Calculated properties

compound  space group  method  E_form [eV per atom]
Ta3Fe8Al  P3m1  r²SCAN  -0.11
orthorhombic GaIrO4  #65  r²SCAN  -1.33